Calculated properties

formula, system, method, remark, result
amorphous In-Ga-Zn-O (In:Ga:Zn = 3:2:1), "O atom (of a hydroxyl; neighbours Zn at 2.06 Å (which has 5 O), Ga at 2.11 Å (5 O), In at 2.49 Å (6 O); H at 0.970 Å; 0.97 Å from the defect) at interstitial H (charge -1; as a hydroxyl; nearest metals Zn at 2.5 Å, Ga at 2.5 Å, In at 2.7 Å, In at 2.8 Å and Ga at 3.0 Å)", r2SCAN, "not checked against measurements; a learned potential made the glass; metals trap two of the electrons, and in HSE06 such forms are almost never as stable as charge +1; without the cell's charged background, about 0.2 eV higher per unit of positive charge; with the core hole its sign may differ", "O 1s XPS binding energy shift (initial-state approximation) referenced to the mean of all O sites in the defect-free film -0.03 eV; initial-state contribution to the O 1s binding energy shift, referenced to the same atom with no defect present 0.61 eV"
amorphous InGaZnO4 (cooled at 3 K/ps), "O atom (bonded to 3 In and 1 Ga; 2.85 Å from the defect) at an O vacancy (charge 0; the missing O was bonded to 2 In, 1 Ga and 1 Zn; nearest metals Zn at 1.5 Å, In at 1.9 Å, Ga at 2.1 Å, In at 3.0 Å and Ga at 3.6 Å)", LAK on r2SCAN geometries, such values missed their lab check; a learned potential made the glass; includes a lasting rearrangement of the glass, ¹⁷O quadrupole coupling C_Q (eQV_zz/h) 2.08 MHz